{"formula": "cubic Tb4PtGa12", "sg": "Im-3m, No. 229", "xc": "r²SCAN", "bulk elastic modulus [GPa]": 90}